Computed values

Compound  System  Functional  Remark  ZPE(TS) − ZPE(adsorbed state) [eV]  ZPE shift of the initial-state adsorption energy (before reaction) [eV]
bare monoclinic HfO2(-111)  reaction ZrCp(NMe2)3 → Zr(C5H5)(NMe2)2* + NMe2* (dissociative adsorption), 1.31 nm² cell  r2SCAN+rVV10  a more strongly bound state lies off this path  -0.05  0.07